DFT results

I adsorbed on clean Ge(100)-p(2×2) with tilted dimers, 1.6 atoms/nm², removal of one surface atom as GeI(g), A = 1.28 nm² per surface cell / HSE06//r2SCAN+rVV10 (remark: not checked against measurements; an upper bound) / ΔE_removal at the most favorable site found, with any ligands drawn from the surface: 3.99 eV